orthorhombic BaGe2, temperature: 300, doping: 20 by scattering in proportion to the density of states in r2SCAN with spin-orbit coupling -> Seebeck coefficient α with DOS-proportional scattering at an n-type carrier density of 10²⁰ cm⁻³ and 300 K -62 μV/K, Seebeck coefficient α at 300 K for 10²⁰ cm⁻³ hole doping with relaxation time τ ∝ 1/DOS 50 μV/K